Calculated properties

Crystal & Symmetry & System & Theory & Remark & Result \\
\hline
C12H14N2O2S4 & P21/c & - & rVV10 & - & formation energy -0.2 eV per atom \\
rhombohedral KVS2 & R3m, rhombohedral & - & PET-OMat-S (machine-learned potential) & - & volume 21 Å³ per atom \\
CeNiPb & P63/mmc & - & DFT (r2SCAN) & - & bulk modulus 81 GPa \\
C14H14N4O4 & P-1 & at 1 GPa & HSE06+D3 & - & longest distance from H to its first shell of neighbours 1.092 Å; change in volume -6.114 % \\
monoclinic Sr2Cu2ZrSe5 & C2/m, monoclinic & - & SevenNet-l3i5 (machine-learned potential) & without LO-TO splitting & highest zone-center phonon 192 cm⁻¹ \\
trigonal IrPt4Ag3 & P3m1, trigonal & (0001) plane strained biaxially by +1% & DFT-PBEsol & doubtful & largest spin moment on one atom 0.146 μB \\
rhombohedral GaBiO & R-3m, rhombohedral & - & AM05 & doubtful: it includes the strain energy of another functional's geometry & formation energy -0.7 eV per atom \\
monoclinic Ti2Pd2SiGe & P2_1/m, monoclinic & at a pressure of 8 GPa & hybrid DFT (HSE06) & doubtful: the average over energy may be far from the value at the Fermi level itself, and can even change the other way & density of states within about 0.4 eV of the Fermi level 0.211 states/eV per atom \\
orthorhombic CBr2Se4 & Pna2_1, orthorhombic & - & rVV10 & - & formation energy 0.1 eV per atom \\
rhombohedral InGa4Al2N7 & R3m, rhombohedral & - & DFT (LDA) & doubtful: it includes the strain energy of another functional's geometry & formation energy -1.1 eV per atom \\
tetragonal Hf2ZrSiSe8 & P-42m, tetragonal & - & DFT-PBEsol & - & formation energy -0.9 eV per atom \\
trigonal Bi4As2Se3 & P-3m1, trigonal & -1.5% [1-100] uniaxial strain & DFT (LDA) & - & theoretical band gap 0.4 eV \\